Simulation summary

Formula & Space group & System & Method & Calculated bandgap energy [eV] & lab value \\
\hline
L12 PbPt$_3$ & - & - & MS-B86bl & 0.00 & - \\
Mo$_5$Ti & P2/m, no. 10 & - & MS0 & 0.00 & - \\
In$_2$NaKBr$_4$ & P2/m, no. 10 & - & GGA-PBEsol & 2.21 & - \\
alpha-cristobalite SiO2 & P41212 & +2% uniaxial strain along [001] & HSE & 7.36 & unstrained SiO2 (quartz, P3121): band gap = 9.0 eV (approximate) \\